Compound	Space group	Case	Functional	Remark	Result
trigonal In2O3 (indium oxide)	P-3m1, trigonal	-	DFT (PBEsol)	doubtful	directional harmonic mean hole mass ⟨1/mh*⟩⁻¹ 1.146 mₑ
cubic Rb2AgSbCl6	Fm-3m, cubic	+2.4% equibiaxial strain in (111), other strain components zero	DFT (PBEsol)	-	directional harmonic mean hole mass ⟨1/mh*⟩⁻¹ 0.383 mₑ; strain energy 5.255 meV per atom; average in-plane stress (tensile positive) 1.403 GPa
tetragonal Cd5SSe4	I-4m2, tetragonal	-	DFT (PBEsol)	-	directional harmonic mean hole mass ⟨1/mh*⟩⁻¹ 0.157 mₑ
trigonal Ca2Bi2Se5	P-3m1, trigonal	constrained to the Pb2Bi2Se5 lattice	r2SCAN+rVV10	-	directional harmonic mean hole mass ⟨1/mh*⟩⁻¹ 0.709 mₑ